DFT results

We ran r²SCAN on trigonal zirconium carbide (Zr2C) (P-3m1) and found that its resistivity from phonons at 300 K (in the basal plane) is 20.22 μΩ cm, its resistivity from phonons at 300 K (along c) is 47.91 μΩ cm, its electron-phonon coupling constant λ is 0.257 and its electrons' mean free path at 300 K is 7.389 nm.
When tetragonal intermetallic TaAu (P4/mmm) is calculated with GGA-PBEsol, the resistivity from phonons at 300 K (in the basal plane) is 10.74 μΩ cm, the resistivity from phonons at 300 K (along c) is 19.59 μΩ cm, the electron-phonon coupling constant λ is 0.476 and the electrons' mean free path at 300 K is 7.030 nm.
When CaRhZn2 (R3m) (on the lattice of CaAgZn2) is calculated with GGA-PBEsol, the resistivity from phonons at 300 K (in the basal plane) is 17.13 μΩ cm, the resistivity from phonons at 300 K (along c) is 46.97 μΩ cm, the electron-phonon coupling constant λ is 0.452 and the electrons' mean free path at 300 K is 6.657 nm.
We ran r²SCAN on hexagonal intermetallic LaCd2 (P6/mmm) and found that its resistivity from phonons at 300 K (in the basal plane) is 66.23 μΩ cm, its resistivity from phonons at 300 K (along c) is 40.62 μΩ cm, its electron-phonon coupling constant λ is 0.884 and its electrons' mean free path at 300 K is 2.767 nm.
When tetragonal intermetallic AuNi2Zn (I-4m2) is calculated with r²SCAN, the resistivity from phonons at 300 K (in the basal plane) is 8.830 μΩ cm, the resistivity from phonons at 300 K (along c) is 6.449 μΩ cm, the electron-phonon coupling constant λ is 0.131 and the electrons' mean free path at 300 K is 13.16 nm.
We ran r²SCAN on rhombohedral lutetium rhodium germanide (Lu2Rh3Ge) (R-3m) and found that its resistivity from phonons at 300 K (in the basal plane) is 50.55 μΩ cm, its resistivity from phonons at 300 K (along c) is 16.54 μΩ cm, its electron-phonon coupling constant λ is 0.542 and its electrons' mean free path at 300 K is 5.204 nm.
When V3ZnCu (I4mm) is calculated with r²SCAN, the resistivity from phonons at 300 K (in the basal plane) is 41.60 μΩ cm, the resistivity from phonons at 300 K (along c) is 80.27 μΩ cm, the electron-phonon coupling constant λ is 0.534 and the electrons' mean free path at 300 K is 2.846 nm.
We ran r²SCAN on tetragonal BC3Hf3 (P4/mmm) and found that its resistivity from phonons at 300 K (in the basal plane) is 22.06 μΩ cm, its resistivity from phonons at 300 K (along c) is 33.78 μΩ cm, its electron-phonon coupling constant λ is 0.536 and its electrons' mean free path at 300 K is 10.37 nm.
We ran r²SCAN on trigonal intermetallic TaTiMo4 (P-3m1) and found that its resistivity from phonons at 300 K (in the basal plane) is 10.42 μΩ cm, its resistivity from phonons at 300 K (along c) is 10.45 μΩ cm, its electron-phonon coupling constant λ is 0.383 and its electrons' mean free path at 300 K is 8.162 nm.
We ran GGA-PBEsol on tetragonal BCo2SiY (I4mm) (same cell size and shape as ScCo2BSi) and found that its resistivity from phonons at 300 K (in the basal plane) is 12.21 μΩ cm, its resistivity from phonons at 300 K (along c) is 5.216 μΩ cm, its electron-phonon coupling constant λ is 0.201 and its electrons' mean free path at 300 K is 13.87 nm.
When tetragonal strontium aluminum silicide (SrAlSi) (P4/nmm) (same cell size and shape as CaAlSi) is calculated with GGA-PBEsol, the resistivity from phonons at 300 K (in the basal plane) is 24.57 μΩ cm, the resistivity from phonons at 300 K (along c) is 51.16 μΩ cm, the electron-phonon coupling constant λ is 0.438 and the electrons' mean free path at 300 K is 5.147 nm.
When tetragonal MoSbSi (I4mm) is calculated with r²SCAN, the resistivity from phonons at 300 K (in the basal plane) is 25.72 μΩ cm, the resistivity from phonons at 300 K (along c) is 16.36 μΩ cm, the electron-phonon coupling constant λ is 0.682 and the electrons' mean free path at 300 K is 5.246 nm.
We ran r²SCAN on hexagonal C2N2NbZr3 (P-6m2) and found that its resistivity from phonons at 300 K (in the basal plane) is 55.26 μΩ cm, its resistivity from phonons at 300 K (along c) is 55.80 μΩ cm, its electron-phonon coupling constant λ is 0.888 and its electrons' mean free path at 300 K is 3.920 nm.
We ran r²SCAN on tetragonal intermetallic TiCoAl2 (P4/mmm) and found that its resistivity from phonons at 300 K (in the basal plane) is 14.43 μΩ cm, its resistivity from phonons at 300 K (along c) is 15.75 μΩ cm, its electron-phonon coupling constant λ is 0.258 and its electrons' mean free path at 300 K is 7.557 nm.
When tetragonal intermetallic ScRhPt2 (P4/mmm) is calculated with r²SCAN, the resistivity from phonons at 300 K (in the basal plane) is 12.18 μΩ cm, the resistivity from phonons at 300 K (along c) is 12.86 μΩ cm, the electron-phonon coupling constant λ is 0.363 and the electrons' mean free path at 300 K is 7.418 nm.
We ran r²SCAN on Ti2IrSi2 (P4/mbm) (remark: doubtful) and found that its resistivity from phonons at 300 K (in the basal plane) is 181.2 μΩ cm, its resistivity from phonons at 300 K (along c) is 45.77 μΩ cm, its electron-phonon coupling constant λ is 0.372 and its electrons' mean free path at 300 K is 3.265 nm.
We ran r²SCAN on tetragonal CIrLaSi (P4/nmm) and found that its resistivity from phonons at 300 K (in the basal plane) is 30.91 μΩ cm, its resistivity from phonons at 300 K (along c) is 20.01 μΩ cm, its electron-phonon coupling constant λ is 0.168 and its electrons' mean free path at 300 K is 20.77 nm.
When trigonal Sb2SeY3 (P-3m1) is calculated with r²SCAN, the resistivity from phonons at 300 K (in the basal plane) is 26.75 μΩ cm, the resistivity from phonons at 300 K (along c) is 36.75 μΩ cm, the electron-phonon coupling constant λ is 0.274 and the electrons' mean free path at 300 K is 9.203 nm.
We ran r²SCAN on tetragonal intermetallic Ti2NbIr (P42/mmc) and found that its resistivity from phonons at 300 K (in the basal plane) is 70.89 μΩ cm, its resistivity from phonons at 300 K (along c) is 91.18 μΩ cm, its electron-phonon coupling constant λ is 0.947 and its electrons' mean free path at 300 K is 1.706 nm.
When tetragonal intermetallic TaPdAl (I4mm) is calculated with r²SCAN, the resistivity from phonons at 300 K (in the basal plane) is 14.71 μΩ cm, the resistivity from phonons at 300 K (along c) is 15.40 μΩ cm, the electron-phonon coupling constant λ is 0.256 and the electrons' mean free path at 300 K is 13.89 nm.
When hexagonal intermetallic MoRu2 (P-6m2) is calculated with GGA-PBEsol, the resistivity from phonons at 300 K (in the basal plane) is 15.32 μΩ cm, the resistivity from phonons at 300 K (along c) is 23.15 μΩ cm, the electron-phonon coupling constant λ is 0.686 and the electrons' mean free path at 300 K is 4.502 nm.
When trigonal intermetallic Cu2AgSn2 (P-3m1) is calculated with r²SCAN, the resistivity from phonons at 300 K (in the basal plane) is 16.26 μΩ cm, the resistivity from phonons at 300 K (along c) is 10.38 μΩ cm, the electron-phonon coupling constant λ is 0.622 and the electrons' mean free path at 300 K is 7.785 nm.
When Mo2RuNi (P4/mmm) is calculated with r²SCAN, the resistivity from phonons at 300 K (in the basal plane) is 13.66 μΩ cm, the resistivity from phonons at 300 K (along c) is 12.35 μΩ cm, the electron-phonon coupling constant λ is 0.546 and the electrons' mean free path at 300 K is 6.981 nm.
When tetragonal lanthanum yttrium ruthenium silicide (LaYRu2Si2) (P4mm) is calculated with r²SCAN, the resistivity from phonons at 300 K (in the basal plane) is 93.89 μΩ cm, the resistivity from phonons at 300 K (along c) is 60.32 μΩ cm, the electron-phonon coupling constant λ is 0.487 and the electrons' mean free path at 300 K is 2.621 nm.